Simulation summary

Task: estimate the DFT (r2SCAN) result for hexagonal BaCu3 (space group P63/mmc).
Answer: width of the energy range where the principal components of Re ε differ in sign 0.00 eV and mean imaginary dielectric constant ε₂ due to interband transitions at wavelengths of 800 to 2500 nm 39

Task: estimate the r2SCAN+rVV10 result for tetragonal Sr2InBi4 (space group P-4m2).
Answer: width of the energy range where the principal components of Re ε differ in sign 0.92 eV and mean imaginary dielectric constant ε₂ due to interband transitions at wavelengths of 800 to 2500 nm 9.2

Task: estimate the DFT (r2SCAN) result for tetragonal BaAg2Al2 (space group I4/mmm).
Answer: width of the energy range where the principal components of Re ε differ in sign 0.00 eV and mean imaginary dielectric constant ε₂ due to interband transitions at wavelengths of 800 to 2500 nm 27

Q: What does DFT (r2SCAN) give for orthorhombic SrAgZn2 (space group Pmn21)?
A: The width of the energy range where the principal components of Re ε differ in sign is 0.00 eV and the mean imaginary dielectric constant ε₂ due to interband transitions at wavelengths of 800 to 2500 nm is 36.

Task: estimate the DFT (r2SCAN) result for orthorhombic Sc3Pd2Ga7 (space group Cmmm).
Answer: width of the energy range where the principal components of Re ε differ in sign 0.00 eV and mean imaginary dielectric constant ε₂ due to interband transitions at wavelengths of 800 to 2500 nm 39

Q: What does DFT (r2SCAN) give for orthorhombic LaZn (space group Pnma)?
A: The width of the energy range where the principal components of Re ε differ in sign is 0.00 eV and the mean imaginary dielectric constant ε₂ due to interband transitions at wavelengths of 800 to 2500 nm is 48.

Q: What does DFT (r2SCAN) give for LaPtZn2Al (space group Imm2)?
A: The width of the energy range where the principal components of Re ε differ in sign is 0.00 eV and the mean imaginary dielectric constant ε₂ due to interband transitions at wavelengths of 800 to 2500 nm is 45.

Task: estimate the DFT (r2SCAN) result for tetragonal Pd4BiAs2 (space group P42/mnm).
Answer: width of the energy range where the principal components of Re ε differ in sign 0.00 eV and mean imaginary dielectric constant ε₂ due to interband transitions at wavelengths of 800 to 2500 nm 51

Task: estimate the DFT (r2SCAN) result for tetragonal Mg8NiIn5 (space group I-4).
Answer: width of the energy range where the principal components of Re ε differ in sign 0.00 eV and mean imaginary dielectric constant ε₂ due to interband transitions at wavelengths of 800 to 2500 nm 97

Task: estimate the DFT (r2SCAN) result for tetragonal Pd2NiAl (space group I4/mmm).
Answer: width of the energy range where the principal components of Re ε differ in sign 0.00 eV and mean imaginary dielectric constant ε₂ due to interband transitions at wavelengths of 800 to 2500 nm 43

Task: estimate the DFT (r2SCAN) result for orthorhombic Co4Ni3 (space group Immm).
Answer: width of the energy range where the principal components of Re ε differ in sign 0.00 eV and mean imaginary dielectric constant ε₂ due to interband transitions at wavelengths of 800 to 2500 nm 37

Q: What does DFT (r2SCAN) give for monoclinic IrAg2Ga8 (space group C2/m)?
A: The width of the energy range where the principal components of Re ε differ in sign is 0.00 eV and the mean imaginary dielectric constant ε₂ due to interband transitions at wavelengths of 800 to 2500 nm is 45.

Q: What does DFT (r2SCAN) give for monoclinic La2Ni2Ga3 (space group C2/m)?
A: The width of the energy range where the principal components of Re ε differ in sign is 0.00 eV and the mean imaginary dielectric constant ε₂ due to interband transitions at wavelengths of 800 to 2500 nm is 41.

Task: estimate the DFT (r2SCAN) result for orthorhombic PdPtAl (space group Pnma).
Answer: width of the energy range where the principal components of Re ε differ in sign 0.00 eV and mean imaginary dielectric constant ε₂ due to interband transitions at wavelengths of 800 to 2500 nm 36

Task: estimate the DFT (r2SCAN) result for tetragonal Sr2Pd4GaAs3 (space group P-4m2).
Answer: width of the energy range where the principal components of Re ε differ in sign 0.00 eV and mean imaginary dielectric constant ε₂ due to interband transitions at wavelengths of 800 to 2500 nm 29

Task: estimate the DFT (r2SCAN) result for Ag7In2Ga2 (space group C2/m).
Answer: width of the energy range where the principal components of Re ε differ in sign 0.00 eV and mean imaginary dielectric constant ε₂ due to interband transitions at wavelengths of 800 to 2500 nm 60

Q: What does DFT (r2SCAN) give for La8AuZn2 (space group C2/m)?
A: The width of the energy range where the principal components of Re ε differ in sign is 0.00 eV and the mean imaginary dielectric constant ε₂ due to interband transitions at wavelengths of 800 to 2500 nm is 55.

Q: What does DFT (r2SCAN) give for tetragonal BaCu2SnGe (space group P4/nmm)?
A: The width of the energy range where the principal components of Re ε differ in sign is 0.00 eV and the mean imaginary dielectric constant ε₂ due to interband transitions at wavelengths of 800 to 2500 nm is 21.

Q: What does DFT (r2SCAN) give for monoclinic Y2Au2Ga3 (space group C2/m)?
A: The width of the energy range where the principal components of Re ε differ in sign is 0.00 eV and the mean imaginary dielectric constant ε₂ due to interband transitions at wavelengths of 800 to 2500 nm is 43.

Task: estimate the DFT (r2SCAN) result for tetragonal La5Ag4Zn (space group P4/mmm).
Answer: width of the energy range where the principal components of Re ε differ in sign 0.00 eV and mean imaginary dielectric constant ε₂ due to interband transitions at wavelengths of 800 to 2500 nm 28

Task: estimate the DFT (r2SCAN) result for hexagonal CaYAl (space group P63/mmc).
Answer: width of the energy range where the principal components of Re ε differ in sign 0.00 eV and mean imaginary dielectric constant ε₂ due to interband transitions at wavelengths of 800 to 2500 nm 33

Task: estimate the DFT (r2SCAN) result for monoclinic La2RhAgAu (space group P21/m).
Answer: width of the energy range where the principal components of Re ε differ in sign 0.00 eV and mean imaginary dielectric constant ε₂ due to interband transitions at wavelengths of 800 to 2500 nm 35

Task: estimate the DFT (r2SCAN) result for orthorhombic La3B4 (space group Immm).
Answer: width of the energy range where the principal components of Re ε differ in sign 0.00 eV and mean imaginary dielectric constant ε₂ due to interband transitions at wavelengths of 800 to 2500 nm 21

Q: What does DFT (r2SCAN) give for hexagonal Hf4ZnC2S (space group P-6m2)?
A: The width of the energy range where the principal components of Re ε differ in sign is 0.00 eV and the mean imaginary dielectric constant ε₂ due to interband transitions at wavelengths of 800 to 2500 nm is 24.

Q: What does DFT (r2SCAN) give for HfZrTi2P2 (space group I4mm)?
A: The width of the energy range where the principal components of Re ε differ in sign is 0.00 eV and the mean imaginary dielectric constant ε₂ due to interband transitions at wavelengths of 800 to 2500 nm is 32.

Task: estimate the r2SCAN+rVV10 result for tetragonal Ca2AgSb (space group P4/mmm).
Answer: width of the energy range where the principal components of Re ε differ in sign 0.00 eV and mean imaginary dielectric constant ε₂ due to interband transitions at wavelengths of 800 to 2500 nm 21

Task: estimate the DFT (r2SCAN) result for VFe5 (space group P4/mmm).
Answer: width of the energy range where the principal components of Re ε differ in sign 0.00 eV and mean imaginary dielectric constant ε₂ due to interband transitions at wavelengths of 800 to 2500 nm 42

Q: What does DFT (r2SCAN) give for monoclinic Ag5Zn5Ga2 (space group C2/m)?
A: The width of the energy range where the principal components of Re ε differ in sign is 0.00 eV and the mean imaginary dielectric constant ε₂ due to interband transitions at wavelengths of 800 to 2500 nm is 57.

Task: estimate the DFT (r2SCAN) result for orthorhombic CuAl (space group P212121).
Answer: width of the energy range where the principal components of Re ε differ in sign 0.00 eV and mean imaginary dielectric constant ε₂ due to interband transitions at wavelengths of 800 to 2500 nm 74

Task: estimate the DFT (r2SCAN) result for orthorhombic La3Cu4 (space group Cmcm).
Answer: width of the energy range where the principal components of Re ε differ in sign 0.00 eV and mean imaginary dielectric constant ε₂ due to interband transitions at wavelengths of 800 to 2500 nm 54

Q: What does DFT (r2SCAN) give for Gd2Cu2Tl (space group Cmmm)?
A: The width of the energy range where the principal components of Re ε differ in sign is 0.00 eV and the mean imaginary dielectric constant ε₂ due to interband transitions at wavelengths of 800 to 2500 nm is 30.

Task: estimate the r2SCAN+rVV10 result for tetragonal CsGa2Bi2 (space group I4/mmm).
Answer: width of the energy range where the principal components of Re ε differ in sign 0.70 eV and mean imaginary dielectric constant ε₂ due to interband transitions at wavelengths of 800 to 2500 nm 2.5